VMoTaO6 in P-421m, (101) surface, 8.3 Å film | HSE12 (remark: doubtful: it includes the strain energy of another functional's geometry) | surface energy: 1.60 J/m2